Simulation summary

PBEsol on HSE06 geometries gives the point defect V_Si in zincblende Si0.5Ge0.5 (an ordered alloy, charge -1, spin 3/2, about Td symmetry, nucleus: Ge with 3 Si at 2.42 Å, with the most spin, mean of 4 alike) (remark: the isotropic part lacks core polarization) an isotropic ⁷³Ge hyperfine constant of -58.7 MHz and a ⁷³Ge axial hyperfine parameter b (defined by A∥ = a + 2b) of -3.63 MHz.